First-principles data

transition-state theory on rev-vdW-DF2//r2SCAN+rVV10 gives the reaction O-H* + HfCp(OMe)3 → O-Hf(OMe)3* + CpH (HfCp(OMe)3 = (cyclopentadienyl)trimethoxohafnium) at a full inhibitor layer of (dimethylamino)trimethylsilane (bound by SiMe3(NMe2) + H* → SiC3H9* + C2H7N; 2.5 per nm²) on a-HfO2 with an OH site density of 6.7 sites/nm² (1.19 nm² cell, gas at 10 Pa) (remark: not checked against measurements; one patch of a glass that a learned potential made; with estimated vibrations) a log10[k(250 °C)/s⁻¹] for the adsorbed precursor state reacting of -14.0.
transition-state theory on rev-vdW-DF2//r2SCAN+rVV10 predicts that the reaction O-H* + Ru(EtCp)(dmpd) → O-Ru(EtCp)* + Hdmpd (Ru(EtCp)(dmpd) = (2,4-dimethylpentadienyl)(ethylcyclopentadienyl)ruthenium) at a full inhibitor layer of (dimethylamino)trimethylsilane (bound by SiMe3(NMe2) + H* → SiC3H9* + C2H7N; 2.8 per nm²), less one molecule per cell, on a-SiO2 with an OH site density of 4.1 sites/nm² (1.45 nm² cell, gas at 10 Pa) (remark: not checked against measurements; from a constrained structure, not a true saddle; one patch of a glass that a learned potential made; the slab has a lower form; the top may be a constrained point on the way into the layer; with estimated vibrations) has a log10[k(250 °C)/s⁻¹] for the adsorbed precursor state reacting of -5.1, a log10(k_−1/s⁻¹) for the reverse step at 250 °C of 3.7 and a log10 of the reactive sticking probability at 250 °C of -18.3.
transition-state theory on rev-vdW-DF2//r2SCAN+rVV10 predicts that the reaction RuO4 → RuO3* + O* at a full inhibitor layer of 1-hexyne (bound by BuCCH → C6H9* + ½ H2; 6.3 per nm²) on bare Ru(0001) slab (1.57 nm² cell, gas at 10 Pa) (remark: not checked against measurements; a higher saddle may lie on the way; from a constrained structure, not a true saddle; the adsorbed precursor is ionized, so this holds only at about one per cell; the top may be a constrained point on the way into the layer; the top of the way in, as none of the reaction's own was located; with estimated vibrations) has a log10[k(250 °C)/s⁻¹] for the adsorbed precursor state reacting of -17.6.
transition-state theory on rev-vdW-DF2//r2SCAN+rVV10 predicts that the reaction Hf(NMe2)4 → C8H23HfN4* + H* (by C-H scission; Hf(NMe2)4 = tetrakis(dimethylamido)hafnium) at a full inhibitor layer of octylphosphonic acid (bound by OctPO3H2 → PC8H18O3* + ½ H2; 5.4 per nm²) on bare Cu(111) slab (1.48 nm² cell, gas at 10 Pa) (remark: not checked against measurements; a structure isn't fully relaxed; a surface atom is drawn up, over an unknown barrier; from a constrained structure, not a true saddle; its electronic state is in doubt; the inhibitors move aside, over an unknown barrier; with estimated vibrations) has a log10[k(250 °C)/s⁻¹] for the adsorbed precursor state reacting of -39.5.
transition-state theory on rev-vdW-DF2//r2SCAN+rVV10 gives the reaction HfCp(NMe2)3 → Hf(C5H5)(NMe2)2* + NMe2* (HfCp(NMe2)3 = (cyclopentadienyl)tris(dimethylamido)hafnium) at a full inhibitor layer of octylphosphonic acid (bound by OctPO3H2 → PC8H18O3* + ½ H2; 5.4 per nm²) on bare W(110) slab (1.48 nm² cell, gas at 10 Pa) (remark: not checked against measurements; a structure isn't fully relaxed; a surface atom is drawn up, over an unknown barrier; from a constrained structure, not a true saddle; its electronic state is in doubt; with estimated vibrations) a log10[k(250 °C)/s⁻¹] for the adsorbed precursor state reacting of -127.1.